Q: What does PBE+D3(BJ) give for HfS4Sn (space group C2/m, #12)?
A: The energy of formation is -1.05 eV/atom.